PBE0-D3(BJ)/SMD//B3LYP-D4 with 12 explicit outer waters predicts that the aqueous equilibrium [MoO(OH)3(H2O)] + C4H6O6 ⇌ [MoO(C4H4O6)(OH)(H2O)2] + H2O (ligand, in any protonation state: L-tartrate) (remark: not checked against measurements, and ωB97M-V/SMD's mean absolute error on binding constants is 2.5 log units) has a log10 of the equilibrium constant at 25 °C of 4.6.
ωB97M-V/SMD//B3LYP-D4 with no outer waters predicts that the aqueous conversion of [VO2(H3PO4)(H2O)3]⁺ and H3PO4 into [VO(H2PO4)(H3PO4)(OH)(H2O)2]⁺ and H2O (ligand, in any protonation state: phosphate) (remark: not checked against measurements, and ωB97M-V/SMD's mean absolute error on binding constants is 9.3 log units) has a log10 of the equilibrium constant at 25 °C of 3.9 and a standard Gibbs energy of reaction at 25 °C of -22.0 kJ/mol.
ωB97M-V/SMD//B3LYP-D4 with no outer waters predicts that the formation of [NbO(C2H3O2)(OH)2(H2O)2] and H2O from [NbO(OH)3(H2O)2] and C2H4O2 in aqueous solution (ligand, in any protonation state: acetate) (remark: not checked against measurements, and ωB97M-V/SMD's mean absolute error on binding constants is 9.3 log units) has a log10 of the equilibrium constant at 25 °C of 2.0 and a standard Gibbs energy of reaction at 25 °C of -11.6 kJ/mol.
DLPNO-CCSD(T)/CBS//B3LYP-D4 plus ωB97M-V/SMD solvation with no outer waters gives the formation of [WO2(C2H4O2)2(OH)2] and H2O from [WO2(C2H3O2)(OH)(H2O)2] and C2H4O2 in aqueous solution (ligand, in any protonation state: acetate) (remark: not checked against measurements, and ωB97M-V/SMD's mean absolute error on binding constants is 9.3 log units) a log10 of the equilibrium constant at 25 °C of -1.7.
ωB97M-V/SMD//B3LYP-D4 with 12 explicit outer waters plus a DLPNO-CCSD(T) correction found without them predicts that the aqueous equilibrium [Ge(OH)5]⁻ + C4H6O5 ⇌ [Ge(C4H4O5)(OH)3]⁻ + 2 H2O (ligand, in any protonation state: L-malate) (remark: not checked against measurements, and ωB97M-V/SMD's mean absolute error on binding constants is 2.5 log units) has a log10 of the equilibrium constant at 25 °C of 8.4.
r2SCAN-D4/SMD//B3LYP-D4 with no outer waters and a literature proton hydration energy gives Ru(OH)4(H2O)2(aq) + H⁺ + NO3⁻ = Ru(NO3)(OH)3(H2O)2(aq) + H2O (ligand, in any protonation state: nitrate) (remark: not checked against measurements, and ωB97M-V/SMD's mean absolute error on binding constants is 9.3 log units) a log10 of the equilibrium constant at 25 °C of 5.3.
PBE0-D3(BJ)/SMD//B3LYP-D4 with 12 explicit outer waters gives the ligand exchange [Pt(OH)4(H2O)2] + C2H7NO → [Pt(C2H6NO)(OH)3(H2O)] + 2 H2O in water (ligand, in any protonation state: ethanolamine) (remark: not checked against measurements, and ωB97M-V/SMD's mean absolute error on binding constants is 2.5 log units) a log10 of the equilibrium constant at 25 °C of 14.4.
ωB97M-V/SMD//B3LYP-D4 with no outer waters gives ligand exchange between [TeO(C2H3O2)(OH)4]⁻ and C2H4O2 yielding [TeO(C2H3O2)2(OH)3]⁻ and H2O in aqueous solution (ligand, in any protonation state: acetate) (remark: not checked against measurements, and ωB97M-V/SMD's mean absolute error on binding constants is 9.3 log units) a log10 of the equilibrium constant at 25 °C of -3.4 and a standard Gibbs energy of reaction at 25 °C of 19.6 kJ/mol.
ωB97M-V/SMD//B3LYP-D4 with no outer waters predicts that the aqueous-phase reaction [TiO(H2O)5]²⁺ + C10H16N2O8 → [Ti(C10H14N2O8)(H2O)2]²⁺ + 4 H2O (ligand, in any protonation state: ethylenediaminetetraacetate) (remark: not checked against measurements, and ωB97M-V/SMD's mean absolute error on binding constants is 9.3 log units) has a log10 of the equilibrium constant at 25 °C of 8.1 and a standard Gibbs energy of reaction at 25 °C of -46.3 kJ/mol.
ωB97M-V/C-PCM//B3LYP-D4 with no outer waters gives the uptake of one HF by aqueous [MoO(OH)4]⁻ to form [MoOF(OH)3(H2O)]⁻ (remark: not checked against measurements, and ωB97M-V/SMD's mean absolute error on binding constants is 9.3 log units) a log10 of the equilibrium constant at 25 °C of 5.5.
PBE0-D3(BJ)/SMD//B3LYP-D4 with no outer waters predicts that the formation of [TiO(C2H4NO2)2(OH)2]²⁻ and 2 H2O from [TiO(C2H4NO2)(OH)3(H2O)]²⁻ and C2H5NO2 in aqueous solution (ligand, in any protonation state: glycinate) (remark: not checked against measurements, and ωB97M-V/SMD's mean absolute error on binding constants is 9.3 log units) has a log10 of the equilibrium constant at 25 °C of 8.2.
ωB97M-V/SMD//B3LYP-D4 with 12 explicit outer waters plus a DLPNO-CCSD(T) correction found without them gives the equilibrium [Sb(OH)6]⁻ + C2H2O4 ⇌ [Sb(C2O4)(OH)4]⁻ + 2 H2O in aqueous solution (ligand, in any protonation state: oxalate) (remark: not checked against measurements, and ωB97M-V/SMD's mean absolute error on binding constants is 2.5 log units) a log10 of the equilibrium constant at 25 °C of 8.1.